Computed values

Q: What does PBEsol+DMFT give for Zn incorporated on the Fe sublattice (ZnFe) in CuAl2-type FeGe₂ (1 of 8 replaced)?
A: The largest screened d-shell local moment in the paramagnetic phase is 1.104 μB and the largest instantaneous d-electron local moment is 1.969 μB.

Task: estimate the r²SCAN+SOC result for a (0001) slab of V-Mo compound VMo₆ (No. 166) (12.6 Å thin film).
Answer: surface energy 3.26 J m⁻²

Task: estimate the PBEsol result for the (110) surface of Pd2AuZn (Fm-3m) (8.8 Å film).
Answer: work function 5.10 eV

Q: What does r2SCAN give for Cd4HgS2Se3 (Cm)?
A: The hole conductivity effective mass (directional harmonic mean) is 0.227 m_e and the excess enthalpy over a mechanical mixture of Cm Cd₅S₂Se₃ and Cm Hg₅S₂Se₃ is 3.588 meV atom⁻¹.

Q: What does optB88-vdW give for I incorporated on the Te sublattice (ITe) (site 4 of 4) in niobium tungsten molybdenum telluride (NbWMo₂Te₈) (No. 187) (1 of 32 replaced) (remark: doubtful: the cells may differ in a second way, such as a distortion that only some of them made, so their differences needn't come from the stated change)?
A: The DOS within ~0.4 eV of EF is 0.359 states/eV per atom.

Task: estimate the PBEsol+DMFT result for the Sc-Rh-In compound ScRh₄In₃ (No. 12).
Answer: largest screened d-shell local moment in the paramagnetic phase 0.072 μB, largest instantaneous d-electron local moment 1.152 μB and effective mass enhancement 1.109

Task: estimate the r2SCAN result for a (0001) slab of Ti-Ta-Al compound Ti₈Ta₆Al (No. 148) (11.2 Å thin film).
Answer: work function 3.45 eV

Task: estimate the r2SCAN result for SmRh₂B₂C (No. 139).
Answer: net magnetization 0.88 μB per atom